We ran r2SCAN+rVV10 on the etch step (*O)2SiF2 + CHF3(g) → (*O)SiF3 + *OCHF2 (CHF3 breaking the Si-O back bond; once the site has reacted with 1 HF) on (101)-oriented SiO₂ in the alpha-cristobalite phase with 4.9 surface F atoms per nm² (simulation box with 1.63 nm² in-plane area) and found that its theoretical HOMO–LUMO gap of the thin slab before the step, including surface states is 6.99 eV, its theoretical electronic band gap of the thin slab in the transition structure, with surface states included is 2.54 eV and its theoretical gap between the highest occupied and lowest unoccupied levels of the thin slab with adsorbed products, including surface states is 6.84 eV.
We ran r2SCAN+rVV10 on the etch step (*Si)2(*SiH)SiF + HF(g) + H2O(g) → (*Si)2SiF2 + *SiH2 + H2O(g) (HF breaking the Si-Si dimer bond, with H2O as the proton's relay; biaxially strained by -2%) on dimerized Si(100)-(2×1) with one terminal Si-H bond per dimer atom (simulation box with 1.14 nm² in-plane area) (remark: its k-points omit Γ, so the gap may be too wide) and found that its theoretical HOMO–LUMO gap of the thin slab before the step, including surface states is 1.61 eV, its theoretical electronic band gap of the thin slab in the transition structure, with surface states included is 1.62 eV and its theoretical gap between the highest occupied and lowest unoccupied levels of the thin slab, surface states included, after the step and loss of any gaseous product is 1.63 eV.
We ran HSE06-D3(BJ)//r2SCAN+rVV10 on the etch step (*N)2(*NH)Ti(NH2) + HF(g) + H2O(g) → (*N)2(*NH)TiF + H2O(g) + NH3(g) (HF replacing NH2, with H2O as the proton's relay; Ti in place of the reacting Si atom) on β-Si3N4(0001) with 6.0 NH2 and 6.0 NH per nm² (1.50 nm² cell) and found that its theoretical HOMO–LUMO gap of the thin slab before the step, including surface states is 4.12 eV, its E_HOMO − E_vac of the slab before reaction is -4.87 eV, its LUMO level of the slab before the etch step (E_vac = 0) is -0.75 eV, its theoretical gap between the highest occupied and lowest unoccupied levels of the thin slab, surface states included, after the step and loss of any gaseous product is 4.07 eV, its position of the slab's highest occupied electronic level after the step and loss of any gaseous product (vacuum level set to zero) is -5.10 eV and its lowest unoccupied energy level of the slab relative to vacuum after the reaction step and removal of any gaseous product is -1.03 eV.